compound	symmetry	functional	result
PdYP	P63/mmc, #194	vdW-DF3-opt2	arithmetic mean of the Voigt and Reuss shear moduli 49.47 GPa; Young's modulus E in the Hill approximation 130.6 GPa; elastic tensor component C11 225.0 GPa; elastic tensor component C12 119.3 GPa; elastic tensor component C13 76.65 GPa; elastic tensor component C33 142.7 GPa
Al4YSr	F-43m, #216	PET-OMAD-S (machine-learned potential)	arithmetic mean of the Voigt and Reuss shear moduli 43.16 GPa; Young's modulus E in the Hill approximation 104.8 GPa; elastic tensor component C11 123.0 GPa; elastic tensor component C12 29.97 GPa; elastic tensor component C44 41.05 GPa; ν_H 0.214